{"compound": "gaseous HfF2(NH3)⁻", "system": "doublet, in loosely held pieces, anion of: amminedifluorohafnium", "method": "ωB97X-D3(BJ)", "Hirshfeld partial charge on hafnium [e]": -0.19, "least positive Hirshfeld partial charge among the fluorine atoms [e]": -0.37, "max. Hirshfeld charge on one F atom [e]": -0.35, "Hirshfeld spin density on Hf": 0.99, "unpaired spin population on each fluorine from Hirshfeld analysis": 0.00}
{"compound": "gaseous Hf(OMe)3(SMe)⁺", "system": "doublet, cation of: (methanethiolato)trimethoxohafnium", "method": "ωB97X-D3(BJ)", "Hirshfeld partial charge on hafnium [e]": 0.89, "partial charge on each coordinated methoxy group in the Hirshfeld scheme [e]": -0.12, "Hirshfeld charge on the methanethiolato ligand [e]": 0.46, "Hirshfeld spin density on Hf": 0.03, "integrated Hirshfeld spin density on each methoxo ligand": 0.01, "Hirshfeld spin population on the methanethiolato ligand": 0.95}